DFT results

[r2SCAN ΔSCF on r2SCAN+rVV10 geometries] HfO2(001) (monoclinic, clean surface), surface Hf atom (bonded to 6 O and H; 1.0 Å below the adsorbate-free surface's top heavy atom) beside reacted SiHMe3 (split into C3H9Si (on Hf and O) and H (on Hf)), coverage 0.95 × 10¹⁴ cm⁻² (remark: its lab check passed, but had no case like this; the surface is metastable, as it has a lower form; other products may be lower; less sure for a transition metal in a compound): Hf 4f7/2 binding energy shift relative to the substrate peak = -0.25 eV, initial-state contribution to the Hf 4f7/2 core-level shift relative to the substrate peak = -0.32 eV, ΔBE_final(Hf 4f7/2) vs. substrate peak = 0.07 eV